{"compound": "Ga₄HgP₄Se", "space_group": "Cm, no. 8", "system": "point defect As_P (site 1 of 4), site fraction 1/12", "method": "SG4", "substitution energy [eV]": 0.1}
{"compound": "ScZr₄", "space_group": "C2/m, no. 12", "system": "neutral point defect Hᵢ, 30-site supercell", "method": "r²SCAN", "average DOS within approximately ±0.4 eV of the Fermi level [states/eV per atom]": 1.335}
{"compound": "Ga₂HfMo₂", "system": "thin film exposing the (100) face, ca. 10 Å thick, in the ordered crystal's own setting, outermost Ga sites occupied by Al", "method": "BEEF-vdW", "vacuum work function [eV]": 4.5}
{"compound": "Ba₂Cu₃MgSb₄", "space_group": "C222, no. 21", "system": "point defect Au_Cu (4-fold site), site fraction 1/9", "method": "r²SCAN", "unit-cell parameter a [Å]": 6.684, "unit cell dimension b [Å]": 6.716, "unit-cell edge length c [Å]": 11.19, "mean dopant–neighbour distance over the 4 closest atoms [Å]": 2.932, "volume change per atom [%]": 0.606}
{"compound": "CdHgMg₂Te₄", "space_group": "P3m1, no. 156", "method": "GGA-PBEsol", "remark": "without LO-TO splitting", "highest Γ-point phonon frequency [cm-1]": 263}
{"compound": "(100) InP surface", "space_group": "P4₂/mnm, no. 136", "system": "10.8-Å-thick slab", "measured": "InP (F-43m): ionisation energy 5.65 eV ((100) face, cleaned and annealed surface, UV photoemission)", "method": "HSE", "valence band maximum below the vacuum level [eV]": 5.7}
{"compound": "AsBa₂SbZn", "space_group": "P2₁/m, no. 11", "method": "HSE", "mean atomic volume [Å^3/atom]": 35}
{"compound": "(110) CHf₂N surface", "space_group": "P4/nmm, no. 129", "system": "4.6-Å-thick slab", "method": "HSE", "calculated band gap [eV]": 0.0}
{"compound": "(100) INaO₃ surface", "space_group": "Pnma, no. 62", "system": "6.4-Å-thick slab", "method": "r²SCAN", "surface energy [J/m²]": 0.4}
{"compound": "(100) VW surface", "space_group": "Cmmm, no. 65", "system": "7.7-Å-thick slab", "method": "WC", "average DOS within approximately ±0.2 eV of the Fermi level [states/eV per atom]": 1.056, "electron spin polarization in an energy window around EF [%]": 29.49, "largest local magnetic moment (spin contribution) [μ_B]": 1.723}
{"compound": "CaPdF4", "space_group": "I4/mcm", "system": "Sc substituting for Ca, 1 in 4", "method": "vdW-DF-C09", "remark": "doubtful: the moment doesn't fit the electron count, so bands are partly filled on this k-mesh", "total spin magnetic moment of the cell [μ_B]": 0.879, "largest local magnetic moment (spin contribution) [μ_B]": 0.209}
{"compound": "half-Heusler BiNiZr", "system": "point defect Cu_Ni, site fraction 1/8", "method": "SevenNet-l3i5 (machine-learned potential)", "substitution energy [eV]": 1.0}
{"compound": "A15 PdTi₃", "system": "point defect Ta_Ti, site fraction 1/24", "method": "r2SCAN+SOC", "average DOS within approximately ±0.4 eV of the Fermi level [states/eV per atom]": 1.194}
{"compound": "(10-10) GaPd₂RhSc₄ surface", "space_group": "R-3m, no. 166", "system": "6.7-Å-thick slab", "method": "HSE", "vacuum work function [eV]": 3.4}
{"compound": "CaCoO₈S₂", "space_group": "C2/m, no. 12", "system": "neutral point defect Hᵢ, 36-site supercell", "method": "r²SCAN", "maximum atomic displacement in the host lattice [Å]": 0.271}
{"compound": "(110) AlInN₄Sc₂ surface", "space_group": "P4/mmm, no. 123", "system": "6.7-Å-thick slab", "method": "MACE-MPA-0+D3(BJ) (machine-learned potential)", "surface energy [J/m²]": 1.4}
{"compound": "(100) Ba₄BrSbTe₂ surface", "space_group": "I4/mmm, no. 139", "system": "3.4-Å-thick slab", "method": "DFT-LDA", "remark": "doubtful: it includes the strain energy of another functional's geometry", "surface energy [J/m²]": 0.4}
{"compound": "(100) CeCoSb₂ surface", "space_group": "P4/nmm, no. 129", "system": "4.3-Å-thick slab", "method": "PET-OMat-S (machine-learned potential)", "surface energy [J/m²]": 0.6}
{"compound": "L12 Fe₃Pt", "system": "point defect Au_Fe, site fraction 1/24", "method": "HSE", "remark": "doubtful: the cells may differ in a second way, such as a distortion that only some of them made, so their differences needn't come from the stated change", "substitution energy [eV]": -1.1}
{"compound": "Al₆As₅GaP₂", "space_group": "R3m, no. 160", "system": "neutral point defect v_As (site 3 of 5), 42-atom cell, chemical potentials of the pure elements", "method": "GGA-PBEsol", "formation energy E_f [eV]": 3.8}
{"compound": "ordered ZnS₀.₂₅Te₀.₇₅", "space_group": "Amm2, no. 38", "system": "neutral point defect v_S, 32-site supercell", "method": "evGW0@PBEsol", "calculated largest gap near EF [eV]": 1.721, "calculated E_gap (HOMO-LUMO) [eV]": 1.721}
{"compound": "Al₃Ga₅Se₅Te₃", "space_group": "P3m1, no. 156", "system": "point defect In_Ga (site 4 of 5), site fraction 1/15", "method": "r2SCAN+D3(BJ)", "remark": "doubtful", "unit-cell edge length c [Å]": 33.16}
{"compound": "Ag3AsO4", "space_group": "P-43n", "system": "Hg substituting for Ag, 8.33% Hg", "method": "HSE", "average DOS within approximately ±0.4 eV of the Fermi level [states/eV per atom]": 0.061}
{"compound": "Mo₂RhV₃", "space_group": "P4/mmm, no. 123", "method": "GGA-PBEsol", "mean atomic volume [Å^3/atom]": 14}